Calculated properties

beta-Si3N4 (space group P63/m), Si on N's site next to a vacancy of N, charge -3, spin 1/2, on the N site with 3 Si at a mean 1.74 Å and the N site with 3 Si at a mean 1.74 Å, about C1 symmetry, nucleus: Si with 3 Si at 2.18 to 2.20 Å, part of the defect, 3.39 Å from the atom with the most spin / r2SCAN on HSE06 geometries (remark: the isotropic part lacks core polarization) / Fermi-contact hyperfine coupling a for silicon-29: 18.1 MHz / anisotropic ²⁹Si hyperfine constant b (A∥ = a + 2b): 2.70 MHz